{"formula": "SiO2 on Si(001) (model 3)", "case": "Si atom (bonded to 4 Si at 2.35 to 2.48 Å; 2.2 Å from the defect's centre; 7.6 Å into the Si from the interface) at a Si vacancy (charge -1; spin moment 1 μB; 8.8 Å into the Si from the interface) in a stack", "xc": "HSE06 hybrid DFT", "remark": "one small model of the interface; atoms move off their sites", "IAO partial charge on Si in the ground state [e]": -0.05}